DFT results

r²SCAN run on strontium hydroxide bromide (Sr(OH)Br) (space group #12) finished: CBM effective mass = 0.38 mₑ
r²SCAN run on CuNiCo4S8 (space group #216) finished: average Bader volume of Cu = 12.9 Å^3, average Bader volume of Ni = 12.6 Å^3, average Bader volume of Co = 9.0 Å^3, average Bader volume of S = 18.2 Å^3
r²SCAN run on Ba2CuTi2F14 (space group #15) finished: atomic volume = 14.5 A^3/atom
r2SCAN+rVV10 run on Na2AgSnCl8 (space group P-1) finished: atomic volume = 25.0 A^3/atom